First-principles data

an O vacancy with added N near the interface of amorphous HfO2 on amorphous In2O3 (5.4 Å into the amorphous HfO2 from interface 1) was studied in HSE06 hybrid DFT (remark: one site in one model; shallow levels aren't counted; the defect moves or rebonds away from this site; includes a wider rearrangement of the stack), where its thermodynamically stable charge state with EF at the valence band maximum of amorphous In2O3 equals 4 e and its stable charge q with the Fermi energy at the amorphous In2O3 conduction-band edge equals -1 e.